Simulation summary

DFT-r2SCAN run on Nb4CrSi3 in I4/mcm, (101)-oriented surface, outermost layer Nb, subsurface Si finished: site-projected magnetic moment of the outermost Cr atoms = 3.15 Bohr magnetons